First-principles data

Task: estimate the TASK on r2SCAN geometries result for cubic ZnS (F-43m) doped with Al on 3.12% of the Zn sites (8.0×10²⁰ cm⁻³) (periodic dopants in the neutral charge state, lattice vectors of the r2SCAN-relaxed undoped host, spin-orbit effects omitted) (remark: not checked against measurements).
Answer: rms electron–impurity matrix element times supercell volume at momentum transfer 0.58 Å⁻¹, 1.17 eV from the band edge 18 eV Å³

Task: estimate the r²SCAN result for InAlP2, P-4m2 phase, with 6.25% of P replaced by Se (1.4 × 10^21 cm^-3) (ordered alloy, periodically repeated neutral dopants, lattice constants fixed at the undoped r2SCAN values, no SOC) (remark: not checked against measurements).
Answer: rms electron–impurity matrix element times supercell volume at momentum transfer 1.11 Å⁻¹, 0.14 eV from the band edge 68 eV Å³

Q: What does r²SCAN give for 4H-SiC (P63mc) with O on 1.56% of the Si sites (7.6×10²⁰ cm⁻³) (periodic array of neutral dopants, site beside 4 C (hexagonal), at the undoped r2SCAN lattice, site symmetry m, no spin-orbit coupling) (remark: not checked against measurements; another form is close in energy, and other methods may prefer it)?
A: The rms electron–impurity matrix element times supercell volume at momentum transfer 1.18 Å⁻¹, 0.00 eV from the band edge is 37 eV Å³.

Task: estimate the r²SCAN result for ZnO:Sc (P6₃mc) with [Sc] = 5.9×10²⁰ cm⁻³ (1.39% of Zn sites) (periodic dopants in the neutral charge state, lattice vectors of the r2SCAN-relaxed undoped host, spin-orbit effects omitted) (remark: not checked against measurements).
Answer: rms electron–impurity matrix element times supercell volume at momentum transfer 0.40 Å⁻¹, 0.54 eV from the band edge 17 eV Å³